Within DFT-PBEsol, Ga2SnBi2 [I4/mmm, #139] is found to have a lattice constant a of 3.827 Å and a lattice constant c of 17.44 Å.
Within DFT-r2SCAN, molybdenum replacing hafnium in Ba2YHfO6 [Fm-3m, #225] (1-in-4 replacement) is found to have a lattice constant a of 8.538 Å, a mean distance from the doped site to its 6 nearest neighbours of 1.934 Å and a change in volume per atom of -1.933 %.
Within DFT-r2SCAN, Sc5IrIn4(110) [P4/mmm, #123] (d_slab = 6.7 Å) (remark: doubtful) is found to have a surface energy of 1.19 J/m2.
Ru3PtGa4(10-10) [R-3m, #166] (d_slab = 6.1 Å) was studied in vdW-DF2, where its work function equals 4.61 eV.